At the r2SCAN on HSE06 geometries level, Sn on Si's site next to interstitial Cu in diamond cubic Si [Fd-3m] (charge 0, spin 1/2, about C2v symmetry, nucleus: Si with 4 Si at 2.34 to 2.36 Å, 4.77 Å from the atom with the most spin, mean of 2 alike) (remark: probably depends on the cell's size) shows a N↑ − N↓ in the atom's Voronoi cell of 0.022 electrons.

According to ωB97M-V/SMD//B3LYP-D4 with no outer waters, [Hf(H3SiO4)2(OH)3(H2O)]− in water (octahedral, singlet, ligand bound by 2 O, protonated at O ×6; ligand, in any protonation state: silicate) has a lowest Hf–O_ligand Wiberg bond index of 0.61, a largest Hf–O(ligand) Wiberg bond index of 0.70, a smallest Wiberg bond order among the Hf–OH bonds of 0.63, a max Wiberg BO for Hf–hydroxo bonds of 0.76 and a Hf–OH2 Wiberg bond index of 0.31.

According to r2SCAN meta-GGA, the (Ga_Al–La_Al) defect complex in α-Al2O3 (in its lowest form at each charge) (remark: not checked against measurements) has a relaxation volume in charge state +1 with the Fermi level at the valence band maximum of 21.0 Å^3 and a relaxation volume ΔV_rel of the +1 charge state, Fermi energy at the conduction band edge of 28.9 Å^3.

At the r2SCAN+rVV10 level, the reaction ZrCl4 → ZrCl3* + Cl* (dissociative adsorption) on bare β-Si3N4(0001) (1.50 nm² cell) (remark: other bonds change too; so low a frequency is only rough) shows a lower bound on the magnitude of the unstable-mode frequency at the transition state of 186 cm⁻¹.